Calculated properties

When [Ge(C2H4NO2)2(OH)4]²⁻(aq) (octahedral, singlet, ligand bound by 2 amine N; ligand, in any protonation state: glycinate) is calculated with ωB97M-V/SMD//B3LYP-D4 with no outer waters, the q_IAO(Ge) is 1.62 e, the mean intrinsic atomic orbital charge per glycinate ligand is -0.69 e, the average OH ligand charge (IAO) is -0.56 e and the IAO charge on the most positive H is 0.382 e.
When [Ge(C6H5O3)(OH)4]⁻ in aqueous solution (octahedral, singlet, ligand bound by 1 carbonyl O and 1 phenolic O; ligand, in any protonation state: maltolate) is calculated with ωB97M-V/SMD//B3LYP-D4 with no outer waters, the q_IAO(Ge) is 1.65 e, the intrinsic atomic orbital charge on the maltolate ligand is -0.42 e, the average OH ligand charge (IAO) is -0.56 e and the IAO charge on the most positive H is 0.385 e.